First-principles data

1. cubic Mo (No. 229), Al-C pair (Al on Mo's site and interstitial C), supercell of 108 sites, pair distance 2.22 Å, 4 shared host neighbours, C with 5 neighbouring Mo: r2SCAN shortest C-Mo distance 1.93 Å
2. gaseous AlHPh, name: hydrido(phenyl)aluminium: binary-encounter-Bethe (BEB) theory on Hartree-Fock orbitals with an ωB97M-V threshold (remark: not checked against measurements) electron-impact ionization rate coefficient (Maxwellian electrons, kT = 2 eV) 1.1e-15 m³/s, electron-impact ionization rate coefficient (Maxwellian electrons, kT = 3 eV) 6.1e-15 m³/s, electron-impact ionization rate coefficient (Maxwellian electrons, kT = 5 eV) 3e-14 m³/s, electron-impact ionization rate coefficient (Maxwellian electrons, kT = 10 eV) 1.3e-13 m³/s
3. 4H-SiC (P63mc), P on C's site, 4H polytype, quasi-cubic (k) C site, charge +1, no free-carrier scattering, 1e20 defects/cm³, averaged over directions: r2SCAN + T-matrix and Boltzmann transport (remark: this method missed its lab check on dopants that give free carriers) lattice thermal conductivity at 300 K (with only the defect's mass change) 348 W/(m K)
4. InGaZnO4 (P2/m), F on O's site next to Mg on Zn's site, Ga and Zn ordered in rows, charge +1, on the O site with 1 Zn at 1.98 Å and 3 In at 2.15 to 2.17 Å, atom: F with 1 Mg at 2.03 Å and 3 In at 2.34 to 2.36 Å, part of the defect: PBEsol ΔSCF on r2SCAN geometries (remark: such values missed their lab check, which had only other elements) core-level F 1s binding-energy shift (relative to F on O's site at charge +1) 0.21 eV